Simulation summary

| crystal | case | functional | remark | C_Q (e²qQ/h) of ⁷¹Ga [MHz] |
|---|---|---|---|---|
| amorphous InGaZnO4 | Ga atom (bonded to 4 O; 2.87 Å from the defect) at an O vacancy (charge +2; the missing O was bonded to 1 Ga and 2 Zn; nearest metals Zn at 2.0 Å, Zn at 2.0 Å, Ga at 2.6 Å, Ga at 2.9 Å and In at 3.7 Å) | LAK on r2SCAN geometries | such values missed their lab check; a learned potential made the glass; includes a lasting rearrangement of the glass | -25.6 |